MoCoP [Pnma] by r2SCAN+rVV10 → electronic density of states near the Fermi level (within about 0.4 eV) 0.614 states/eV per atom
KSrNb2O6 [Cmmm], point defect N_O (site 1 of 2), 1 in 18 by HSE03 → electronic density of states near the Fermi level (within about 0.4 eV) 0.148 states/eV per atom
MoCo5 [R-3c] by r²SCAN → electronic density of states near the Fermi level (within about 0.4 eV) 0.957 states/eV per atom, spin polarisation near the Fermi level -48.35 %, highest spin magnetic moment among all atomic sites 1.696 Bohr magnetons
Ta3Ir5 [Cmmm], point defect V_Ta^{0} (next to 10 Ir and 2 Ta), 32-atom cell by HISS → electronic density of states near the Fermi level (within about 0.4 eV) 0.363 states/eV per atom
Mg7Sb [Fm-3m], point defect Cd_Mg (next to 12 Mg), 1 in 28 by PBEsol → electronic density of states near the Fermi level (within about 0.4 eV) 0.384 states/eV per atom
Hf3Zr2C2N3 [I4mm], point defect V_N^{0} (site 3 of 3), 50-atom cell by r2SCAN-L → electronic density of states near the Fermi level (within about 0.4 eV) 0.265 states/eV per atom
TaZrS4 [P2/m], point defect Ta_i^{0}, 24-atom cell by HSE03+SOC → electronic density of states near the Fermi level (within about 0.4 eV) 0.405 states/eV per atom
Pt3S2Se2Te2 [P3m1], point defect As_S (site 2 of 2), 1 in 8 by LDA → electronic density of states near the Fermi level (within about 0.4 eV) 0.313 states/eV per atom
rock-salt ScN [Fm-3m] by PBEsol → electronic density of states near the Fermi level (within about 0.4 eV) 0.037 states/eV per atom
ZrCo4Au [F-43m] by PBEsol → electronic density of states near the Fermi level (within about 0.4 eV) 1.263 states/eV per atom, spin polarisation near the Fermi level -64.50 %, highest spin magnetic moment among all atomic sites 1.338 Bohr magnetons
Sc5Si3 [P63/mcm], point defect Ba_Sc (8-fold site), 1 in 20 by LDA → electronic density of states near the Fermi level (within about 0.4 eV) 0.711 states/eV per atom
Ca3Mg7In4 [P-1] by optPBE-vdW → electronic density of states near the Fermi level (within about 0.4 eV) 0.486 states/eV per atom